Computed values

PET-OMat-S (machine-learned potential) gives cubic RhNaCs₂Cl₆ (Fm-3m, No. 225) a volume per atom of 28.6 Å3/atom.